Calculated properties

## α-In<sub>2</sub>Se<sub>3</sub>-type Al<sub>2</sub>Se<sub>2</sub>Te QL, atomic order Se-Al-Te-Al-Se (bottom first), uniform ferroelectric switching at fixed lattice constants, starting fourfold metal down, sixfold metal up, s = path length over every atom
r²SCAN+rVV10 results
remark: not checked against measurements; the gap closes away from the polar form, so it's sensitive to the k-mesh
energy relative to the initial state at s = 0.3 Å: 7.2 meV per 5-atom cell
energy relative to the initial state at s = 0.61 Å: 24.1 meV per 5-atom cell
energy relative to the initial state at s = 0.93 Å: 44.3 meV per 5-atom cell
energy relative to the initial state at s = 1.25 Å: 61.6 meV per 5-atom cell
energy relative to the initial state at s = 1.51 Å: 66.5 meV per 5-atom cell
energy relative to the initial state at s = 1.91 Å: 52.0 meV per 5-atom cell